Within optPBE-vdW, a neutral native Sn interstitial in Sn6NiPd3 in P21/c, no. 14 (40-site supercell, all Δμ = 0 relative to the elemental phases) (remark: doubtful: it includes the strain energy of another functional's geometry) is found to have a formation energy of 1.42 eV.
A Co-for-Ir substitution in Ir2TaZr in P4/mmm, no. 123 (site fraction 1/16) was studied in vdW-DF2, where its density of states within about 0.4 eV of the Fermi level equals 0.765 states/eV per atom.
Within SevenNet-0 (machine-learned potential), Rh5Y4Ca in P4/mmm, no. 123 is found to have a lowest optical phonon at the zone centre (negative if imaginary) of 35.93 cm⁻¹.
Within OFR2, TiSnSe2Te2 in P2/m is found to have a density of states within about 0.4 eV of the Fermi level of 0.433 states/eV per atom.
Within GW (G0W0@HSE06), BaCaAs2 in P-6m2 is found to have a calculated band gap of 0.86 eV.
Within PBEsol, Sn4Au5 in I4/m, no. 87 is found to have a lattice constant a of 10.21 Å, a lattice constant c of 4.052 Å, a density of 11.47 g/cm³, a mean distance to the nearest neighbour of 2.698 Å and a shortest distance between two atoms of 2.670 Å.
Within r²SCAN+SOC, ordered Zr0.75Ti0.25N in I4/mmm, no. 139 is found to have a volume of 11.5 Å³/atom.
ordered NiGe0.25Si0.75 in Pmn21, no. 31 was studied in PBEsol, where its bulk modulus equals 177 GPa.
K4Bi3SbS4Se4 in Cm was studied in r²SCAN0, where its calculated band gap equals 2.44 eV.
the ordered In0.6Ga0.4P (100) surface in Imm2, no. 44 (8.0 Å slab) was studied in HSEsol, where its calculated smallest direct gap equals 1.847 eV.
Within PBEsol, AgMg2BaSi in I4mm, no. 107 is found to have a calculated band gap of 0.00 eV.
Within r²SCAN+D3(BJ), ordered HfS0.5Se1.5 in Pmn21, no. 31 is found to have a volume of 24.9 Å³/atom.
the Cu2Mg5Ca (010) surface in Immm, no. 71 (8.2 Å slab) was studied in HSE06, where its calculated band gap equals 0.00 eV.
The (010) surface of Ni3Te2Se4 in C2/m (7.3 Å film) was studied in SevenNet-l3i5 (machine-learned potential), where its surface energy equals 0.53 J/m2.
Within PET-MAD-S 1.6 (machine-learned potential), GaAl3In4Zr8 in I4/mmm, no. 139 is found to have a shear modulus (Hill average) of 49.86 GPa, a Young's modulus (Hill average) of 126.9 GPa, a highest zone-centre vibration of the computed cell of 315.4 cm⁻¹, an energy of mixing from Zr2InAl and Zr2InGa in the P4/mmm structure of -0.990 meV/atom, a Poisson's ratio (Hill average) of 0.273 and a longitudinal speed of sound in a polycrystal of 4.850 km/s.
A neutral missing Pd atom in Sn4CuPd in Fmmm, no. 69 (24-site supercell, all Δμ = 0 relative to the elemental phases) was studied in HSE06 (remark: doubtful: it includes the strain energy of another functional's geometry), where its formation energy equals 1.70 eV.
Fe substituting for Zr in AlB2-type ZrB2 in P6/mmm (1 in 8) was studied in r2SCAN, where its density of states within about 0.4 eV of the Fermi level equals 0.145 states/eV per atom, its spin polarisation near the Fermi level equals -7.66 %, its net spin moment of the cell equals 3.951 μB and its largest spin moment on one atom equals 3.305 μB.
Within HSE06, a (110) film of ScAu (about 14 Å thick, with Mn for the outermost Sc) is found to have a density of states within about 0.2 eV of the Fermi level of 0.373 states/eV per atom, a spin polarisation near the Fermi level of -0.08 % and a largest spin moment on one atom of 4.663 μB.
Sn4Ag2Au in C2/m, no. 12 was studied in r2SCAN, where its shortest distance between two atoms equals 2.799 Å.
Pd3Te3Se in Cm was studied in HSE06+D3(BJ), where its calculated band gap equals 0.00 eV.
Within r²SCAN+rVV10, a neutral Ni vacancy in La2NiZnO6 in C2/m (40-atom cell, from the pure elements) (remark: doubtful: it includes the strain energy of another functional's geometry) is found to have a formation energy of 7.61 eV.
A Pb-for-Al substitution in Al2Ir3Mn in P4/mmm, no. 123 (site fraction 1/8) was studied in PBEsol+DMFT, where its largest lasting moment of a d shell in the paramagnet equals 3.919 μB and its largest instantaneous moment of a d shell equals 4.025 μB.
Neutral antisite As on the In sublattice (site 2 of 5) in GaIn5As3Sb3 in Cm, no. 8 (36-site supercell, all Δμ = 0 relative to the elemental phases) was studied in HSE06 (remark: doubtful: it includes the strain energy of another functional's geometry), where its formation energy equals 1.69 eV.
A Co-for-Pt substitution (site 3 of 4) in Sn2AlPt9 in P4/mmm, no. 123 (site fraction 1/36) was studied in MACE-MPA-0 (machine-learned potential), where its substitution energy equals 0.72 eV.